Calculated properties

CsK7Si8 (P4122, no. 91) | r2SCAN+rVV10 | cell volume per atom: 30.2 Å³/atom